Calculated properties

formula; space group; method; remark; orientationally averaged effective hole mass (harmonic average) [m_0]
monoclinic PdSeO₃; C2/m; optB88-vdW; doubtful: differences from other cells or methods may come from unequal k-meshes, smearings or other settings; 2.959